Calculated properties

- polar o-HfO2 with 6.25% of the cations replaced by Er and 1.56% of the O sites left vacant as compensation, (001) film, equibiaxial strain +2%, one SQS realization, cell contents Hf30Er2O63: r2SCAN+rVV10 Er effective coordination number 6.3, mean bond length around Er 2.263 angstrom, Hf effective coordination number 6.5, mean bond length around Hf 2.140 angstrom, O effective coordination number 3.3, mean bond length around O 2.145 angstrom
- P42/nmc-phase ZrO2 whose cation sites are 6.25% Er and whose O sites are 1.56% vacant, the vacancies compensating the dopant, in-plane lattice fixed to the polar phase's (111) plane at 0% biaxial strain, most stable orientation of this phase, one Zr30Er2O63 special quasirandom structure: r2SCAN+rVV10 Er effective coordination number 7.7, mean bond length around Er 2.309 angstrom, Zr effective coordination number 6.7, mean bond length around Zr 2.156 angstrom, O effective coordination number 3.4, mean bond length around O 2.164 angstrom